Computed values

PBEsol run on HfGe (space group Fm-3m) finished: average DOS within approximately ±0.2 eV of the Fermi level = 0.269 states/eV per atom, average electron speed at the Fermi level = 4.864 10⁵ m/s